* TiMo5Ir2 (P-4m2): GGA-PBEsol average volume per atom 15.1 A^3/atom
* SrAuSn2Si (I4mm): PET-OMat-S (machine-learned potential) average volume per atom 25.4 A^3/atom